a shorted capacitor of polar (Pca21) Hf0.5Zr0.5O2 (111) between Ru(0001) electrodes, 6 cation planes thick, ordered alloy, hcp Ru strained to fit the film, abrupt single-domain model, polarization counted from cubic fluorite by r²SCAN+rVV10 (remark: the same calculation in HSE06 missed its lab check) -> φ<sub>Bn</sub> at the interface where P points from the electrode into the film 1.82 eV, electron Schottky barrier height with polarization pointing toward the interface 2.02 eV, hole barrier height for polarization directed away from the interface 2.77 eV, p-type SBH (polarization into the interface) 2.56 eV
a shorted capacitor of wurtzite Al0.67Sc0.33N (0001) between Al(111) electrodes, 8 cation planes thick, ordered alloy with zigzag chains of the rarer cation, fcc Al strained to fit the film, abrupt single-domain model, with 1/3 N removed and 1/3 O added for each outermost cation at its top interface, polarized toward the top interface by RPBE on r²SCAN+rVV10 geometries (remark: the same calculation in HSE06 missed its lab check; an electrode reconstructed) -> φ<sub>Bn</sub> at the interface where P points from the electrode into the film 0.80 eV, electron Schottky barrier height with polarization pointing toward the interface 0.35 eV, hole barrier height for polarization directed away from the interface 2.08 eV, p-type SBH (polarization into the interface) 2.53 eV
short-circuited W(110)/Pca2_1-Hf<sub>0.5</sub>Zr<sub>0.5</sub>O<sub>2</sub>(001)/W(110) heterostructure, 8 cation monolayers of ordered alloy, misfit taken up by straining the bcc W, abrupt interfaces, no domain walls, 1/2 ML of N added at the top interface (ML = one per outermost cation), downward polarization referred to cubic fluorite by PBEsol with a finer k-mesh on r²SCAN+rVV10 geometries (remark: the same calculation in HSE06 missed its lab check) -> φ<sub>Bn</sub> at the interface where P points from the electrode into the film 1.54 eV, electron Schottky barrier height with polarization pointing toward the interface 1.64 eV, hole barrier height for polarization directed away from the interface 2.52 eV, p-type SBH (polarization into the interface) 2.41 eV
a shorted capacitor of tetragonal (P4mm) BaTiO3 (001) between Pt(001) electrodes, 17 cation planes thick, ending in TiO2, at -2% biaxial strain, fcc Pt strained to fit the film, abrupt single-domain model by HSE06 band edges on the r²SCAN+rVV10 line-up (remark: this method missed its lab check; sensitive to the k-mesh; carriers spilled into the film in r2SCAN+rVV10, so barriers and fields reflect a pinned band edge, not the interface) -> φ<sub>Bn</sub> at the interface where P points from the electrode into the film 0.93 eV, electron Schottky barrier height with polarization pointing toward the interface 0.15 eV, hole barrier height for polarization directed away from the interface 2.47 eV, p-type SBH (polarization into the interface) 3.25 eV